Compound	Method	Remark	E − E$_{free}$ atom with the atom fixed at the bottleneck of the widest channel [eV]
one H atom on free-standing graphene with a divacancy rebuilt as three pentagons and three heptagons	r2SCAN+rVV10	not checked against measurements; roughly relaxed, and needn't be a minimum or a saddle	1.04